Calculated properties

Calculations on the NiAl film grown by thermal ALD from sequential Ni(CO)4 and AlH(CH3)2 exposures, in that order, on Al-terminated NiAl(100) (doses: 10 Pa for 2 s then 100 Pa for 10 s, with 5 s purges) with a mean-field microkinetic model on RPBE//rev-vdW-DF2 (worse than guessing on published processes) (remark: this model missed its lab check; growth from the precursor alone may be false; the model has no sink for the precursor's carbon, so any that stays limits growth; saturation is unsure, as dense layers rebuild the surface; no growth of NiAl, with solid C favoured; that may be false, as this functional puts deposition too far uphill) yield a net growth per cycle of aluminum at a deposition temperature of 100 °C of 0.13 atoms/nm² and a net growth per cycle of nickel at a deposition temperature of 100 °C of 0.13 atoms/nm².